Simulation summary

glassy Si<sub>0.57</sub>Y<sub>0.27</sub>Zr<sub>0.16</sub>O<sub>x</sub>
functional: r²SCAN+rVV10
remark: a learned potential made the glass
Cahill–Pohl κ<sub>min</sub> at 300 K: 1.0 W m⁻¹ K⁻¹
Cahill–Pohl κ<sub>min</sub>(T → ∞): 1.1 W m⁻¹ K⁻¹
compressional wave velocity: 5.47 km/s
shear wave speed: 3.06 km/s